We ran HSE06 on r2SCAN geometries on an O atom (bonded to 3 Ga; 2.52 Å from the defect) at an O vacancy holding two H (charge 0; as two H on metals; the missing O was bonded to 3 Ga; nearest metals Ga at 1.7 Å, Ga at 1.9 Å, Ga at 2.3 Å, Ga at 3.3 Å and Ga at 3.4 Å) in amorphous Ga-Zn-O with Ga:Zn = 5:1 (remark: such values missed their lab check; a learned potential made the glass) and found that its ¹⁷O NMR quadrupolar coupling parameter C_Q is 4.53 MHz. When Cd on Ga's site next to Mg on Ga's site in wurtzite GaN (P63mc) (charge -1, spin 1/2, about Cs symmetry, nucleus: N with 2 Ga at 1.91 Å, 1 Mg at 2.05 Å and 1 Cd at 2.25 Å, with the most spin) is calculated with DD-PBE0 on HSE06 geometries, the isotropic hyperfine parameter A_iso of ¹⁴N is 17.2 MHz, the ¹⁴N anisotropic hyperfine constant b (A∥ = a + 2b) is 29.0 MHz, the ¹⁴N nuclear quadrupole coupling constant is 4.61 MHz and the spin density integrated over the atom's Voronoi cell is 0.609 electrons. We ran r2SCAN ΔSCF on r2SCAN+rVV10 geometries on an Al atom (in C4H10AlO; bonded to O and C, and to 2 N of the surface) of reacted AlMe2(OiPr) (split into C4H10AlO (on Al and N) and CH3 (on Al)) on bare AlN (10-10) substrate (0.59 nm⁻² coverage) (remark: its lab check passed, but had no case like this; other products may be lower) and found that its XPS chemical shift of Al 2p3/2 from the substrate component is 1.41 eV, its initial-state Al 2p3/2 chemical shift referenced to the substrate signal is 1.10 eV and its ΔBE_final(Al 2p3/2) vs. substrate peak is 0.31 eV. We ran PBE0-D3(BJ)/SMD//B3LYP-D4 on the aqueous cleavage of the Ga-O bond of Ga(OH)2(H2O)-OZn(OH)(H2O)2 (a cluster model of an oxide of In, Ga, Zn or Sn, such as IGZO or ITO) by HF with H3O⁺ (3 additional explicit water molecules, 1 M preassociated etchant, incoming ligand binds to the metal first) (remark: this method missed its lab check; the change with temperature is unreliable; the metal has fewer neighbors than in many solids, so may react far more easily than its film; the metal may hold too few waters; ωB97M-V's barriers on metals are below measured ones; forms with a further bridge, which can be much lower, were left out) and found that its log10 of the pseudo-first-order Eyring rate constant per bond in s⁻¹ at 80 °C and 1 mol/L preassociated etchant is 5.7. When an ordered monolayer of the phosphonic acid C7H9O3P (R-PO(OH)2 → RPO3H* + ½ H2, R = benzyl) on clean Ni(111) (surface density 3.85 molecules per nm², 2 in each cell) is calculated with optB88-vdW on rev-vdW-DF2 geometries (remark: this kind of calculation missed its lab check; such changes were mostly too negative; noisy by about 0.05 eV), the work function change upon coating is -1.75 eV. We ran r2SCAN+rVV10 on rescaled rev-vdW-DF2 geometries on one Ir atom filling a single Ta vacancy 4.2 Å beneath the Si-terminated (10-12) facet of TaSi2 (remark: the same calculation in rev-vdW-DF2 missed its lab check on pure metals) and found that its formation energy of substitutional Ir on the Ta site (referenced to the elemental solids) is 1.17 eV. When platinum substituting for lead in macedonite (PbTiO3) is calculated with HSE06, the shortest Pt–O separation, defect charge +4 is 1.90 angstrom, the off-center displacement of Pt (charge state +4) is 1.18 angstrom, the shortest Pt–O separation, defect charge +1 is 1.91 angstrom, the off-center displacement of Pt (charge state +1) is 1.31 angstrom, the shortest Pt–O separation, defect charge 0 is 2.00 angstrom and the off-center displacement of Pt (charge state 0) is 1.46 angstrom. When gaseous TaCl2(OH) (name: dichloro(hydroxo)tantalum) is calculated with binary-encounter-Bethe (BEB) theory on G0W0 levels//ωB97X-D3(BJ) (remark: not checked against measurements; a ground state's spin is unsure; spin-contaminated), the total electron-impact ionization cross section Q_ion(50 eV) is 13.8 Å², the total electron-impact ionization cross section Q_ion(70 eV) is 14.3 Å², the total electron-impact ionization cross section Q_ion(100 eV) is 13.7 Å², the total electron-impact ionization cross section Q_ion(200 eV) is 10.7 Å², the total electron-impact ionization cross section Q_ion(500 eV) is 6.23 Å² and the total electron-impact ionization cross section Q_ion(1000 eV) is 3.76 Å². We ran TASK on N on O's site near the interface of amorphous SiO2 on amorphous InGaZnO4 (model 2) (3.5 Å into the amorphous InGaZnO4 from interface 1) (remark: one site in one model; a metastable level in HSE06; includes a wider rearrangement of the stack; an unsure charge correction; the same calculation in HSE06 missed its lab check) and found that its trap energy E_T − E_V for the +3/+1 transition, with respect to the a-InGaZnO4 valence band is 1.46 eV. When the reaction N2H4* → 2 NH2* on Ru(0001) precovered with 3.1 Me-amd per nm² (1.59 nm² cell, Me-amd: N,N'-dimethylacetamidinate) is calculated with RPBE//rev-vdW-DF2 (remark: any barrier to entering the layer is left out), the transition-state energy relative to the gas-phase reactant is 1.26 eV. When a Ga atom (bonded to 4 O; 2.33 Å from the defect) at interstitial H (charge -1; as a hydroxyl; nearest metals Ga at 2.3 Å, Ga at 2.4 Å, Ga at 2.6 Å, Ga at 3.0 Å and In at 3.3 Å) in amorphous In-Ga-O with In:Ga = 1:2 is calculated with r2SCAN (remark: such values missed their lab check; a learned potential made the glass; metals trap two of the electrons, and in HSE06 such forms are almost never as stable as charge +1), the ⁷¹Ga quadrupolar coupling constant C_Q is -19.1 MHz and the EFG asymmetry parameter η is 0.72. When OH/WC(0001) (W-terminated, clean) (non-dissociative adsorption, θ = 1.14 nm⁻²) is calculated with rev-vdW-DF2 (remark: at best metastable, as a reacted form is lower in r2SCAN+rVV10), the shortest interfacial O-W bond, adsorbate O to substrate W is 2.17 angstrom. We ran HSE06 ΔSCF on r2SCAN geometries on lanthanum substituting for hafnium paired with a vacancy on the oxygen sublattice in Hf1 O4 Zr1 (Pc, monoclinic) (polar orthorhombic phase, Hf and Zr in alternate (001) planes, charge -3, on the O site with 2 Hf at 2.04 to 2.13 Å and 1 Zr at 2.17 Å, atom: O with 2 Zr at 2.09 to 2.24 Å, 1 Hf at 2.14 Å and 1 La at 2.52 Å, 2.5 Å from the defect) (remark: such values missed their lab check) and found that its oxygen 1s core-electron binding energy minus its value at the same site in the defect-free lattice is -0.82 eV and its O 1s core-level binding energy shift relative to the average over O sites in the perfect crystal is -0.58 eV. We ran r2SCAN-D4/SMD//B3LYP-D4 on the Si-O bond hydrolysis of SiH3-OH with H3PO4 assistance in aqueous medium (3 additional explicit H₂O, etchant at 1 mol L⁻¹, associative reaction path) (remark: this method missed its lab check; the change with temperature is unreliable) and found that its log10 of the pseudo-first-order Eyring rate constant per bond in s⁻¹ at 80 °C and 1 mol/L etchant is 3.5 and its log10 of the pseudo-first-order Eyring rate constant per bond in s⁻¹ at 160 °C and 1 mol/L etchant is 3.8. We ran HISS + transition-state theory with a kT/h prefactor on an O vacancy near the interface of amorphous HfO2 on one-layer MoS2 (3.1 Å into the amorphous HfO2 from interface 1, total charge +2, reaction: among the atoms of H in the O vacancy + H on a nearby anion, a step that breaks O-H and forms Hf-H, O-H and O-H) (remark: one path at one site in one model; a more direct path may be much lower; not checked against measurements) and found that its log₁₀ of the forward reaction rate (s⁻¹) including zero-point energy at 125 °C is -10.0, its log₁₀ of the forward reaction rate (s⁻¹) including zero-point energy at 400 °C is -0.4, its log10 of the ZPE-corrected reverse rate constant in s⁻¹ at 125 °C is -5.9 and its log10 of the ZPE-corrected reverse rate constant in s⁻¹ at 400 °C is 2.0. When N diffusion along the coincidence interface of Mo(001) with TiN(001) (coincidence-site match of 8:9 surface cells, θ = 45°, TiN strain -0.7%, -0.7%) is calculated with PBEsol (remark: the same calculation in r2SCAN missed its lab check; an idealized interface), the diffusion barrier of interstitial N along [010] is 1.32 eV and the diffusion barrier of interstitial N along [-100] is 1.32 eV. We ran DD-PBE0 on r2SCAN geometries on an additional tin atom in the amorphous In2O3 matrix (E_F at midgap) (remark: not checked against measurements; a learned potential made the glass; the cell was lower at charge +3, which isn't counted) and found that its thermodynamically stable charge state is 4 e. We ran r2SCAN+rVV10 on the etch step (*O)3SiF + H2O(g) → (*O)2SiF(OH) + *OH (H2O breaking the Si-O back bond) on a-SiO2 with 4.1 F atoms/nm² (fourfold-coordinated Si, initially 1.56 Å from F and 1.61/1.62/1.64 Å from its O neighbors, 1.62 Å bond dissociates, 1.45 nm² simulation cell) (remark: one patch of a glass that a learned potential made; one site of one small amorphous model; the surface is metastable, as it has a lower form) and found that its Si-O distance at the transition state (a bond that the reaction forms) is 1.79 Å, its O-H distance at the transition state (a bond that the reaction forms) is 1.43 Å, its oxygen–hydrogen separation in the transition state for the bond that breaks is 1.06 angstrom, its silicon–oxygen separation in the transition state for the bond that breaks is 2.09 angstrom and its lower bound on the magnitude of the TS imaginary frequency is 413 cm-1. We ran optB88-vdW//rev-vdW-DF2 on the elementary step AlH(CH3)2* ⟶ AlH(CH3)* + CH3* on Al3Ta(110) (Al termination) precovered with 3.6 N(CH3)2/nm² (1.4 nm² surface supercell) (remark: the same calculation in rev-vdW-DF2 missed its lab check on clean surfaces' barriers; an adsorbed state may be short-lived; the layer rearranges into a higher form than its reference, and a lower one may exist; only an estimate, as no saddle converged) and found that its E_TS − E(separately adsorbed products) is 0.82 eV. We ran HSE06 on r2SCAN geometries on a Ga atom (with a share of the trapped electrons; neighbours O at 1.88, 1.96 and 2.01 Å; nearest metal Ga at 2.50 Å; 3.27 Å from the defect) at interstitial H (charge -1; as a hydroxyl; nearest metals Ga at 2.4 Å, Ga at 2.4 Å, Ga at 2.5 Å, Ga at 3.0 Å and Ga at 3.2 Å) in amorphous Ga2O3 (remark: such values missed their lab check; a learned potential made the glass; metals trap two of the electrons; the sign means little, as η is near 1) and found that its ⁷¹Ga quadrupolar coupling constant C_Q is -25.7 MHz and its EFG asymmetry parameter η is 0.93. When an O atom (bonded to 1 In, 1 Ga and 1 Zn; to 2 In and 1 Ga without the defect; 2.08 Å from the defect) at an O vacancy (charge +2; the missing O was bonded to 2 In, 1 Ga and 1 Zn; nearest metals Zn at 2.2 Å, In at 2.3 Å, In at 2.3 Å, Ga at 2.9 Å and Ga at 3.2 Å) in a-InGaZnO (In:Ga:Zn = 1:3:2) is calculated with r2SCAN (remark: not checked against measurements; a learned potential made the glass; without the cell's charged background, about 0.2 eV higher per unit of positive charge; with the core hole its sign may differ), the initial-state chemical shift of the O 1s binding energy from its mean in the defect-free film is 0.61 eV and the O 1s binding energy shift without final-state effects, relative to the same atom in the absence of the defect is 0.59 eV. When the reaction Ti(N(CH3)2)4* → Ti(CH3NCH2)(N(CH3)2)3* + H* on Si-terminated C54-TiSi2(111) precovered with 5.5 I per nm² (1.82 nm² cell) is calculated with harmonic transition-state theory on r2SCAN+rVV10//rev-vdW-DF2 (remark: the same calculation in rev-vdW-DF2 missed its lab check on clean surfaces' barriers; the barrier may be too high, as the path starts above the reactants' lowest state; any barrier to entering the layer is left out; may be too fast, as any rise to the separated fragments isn't counted), the common logarithm of the reaction probability per surface collision from the gas phase at 300 °C, layer blocking not included is -5.0. When Ge/Ce co-doped orthorhombic Pbcn Hf0.5Zr0.5O2 with 3.12% Ge and 3.12% Ce on the cation sites (relaxed lattice parameters and positions (zero stress), one Hf15Zr15GeCeO64 SQS, no configurational averaging) is calculated with HSE06 on r2SCAN+rVV10 geometries (remark: not checked against measurements), the energy relative to the polar o-phase (Pca2_1) is 11.1 meV per formula unit. When an O atom (bonded to 3 In; 2.88 Å from the defect) at an O vacancy holding one H (charge +1; as H on metal; the missing O was bonded to 1 In and 3 Zn; nearest metals Zn at 2.0 Å, In at 2.2 Å, Zn at 2.3 Å, In at 3.0 Å and Zn at 3.1 Å) in amorphous In-Zn-O with In:Zn = 1:1 is calculated with LAK on r2SCAN geometries (remark: such values missed their lab check; a learned potential made the glass; includes a lasting rearrangement of the glass), the ¹⁷O NMR quadrupolar coupling parameter C_Q is 2.36 MHz.